First-principles data

Cu2 Mn1 Zn1 (No. 123), -1.5% equibiaxial strain in (001) by DFT (PBEsol) -> average volume per atom 12 Å³/atom
Fe1 Na2 Se4 Sn1 (No. 82) by HSE06 hybrid DFT (remark: not the ground state) -> maximum local spin moment 3.471 Bohr magnetons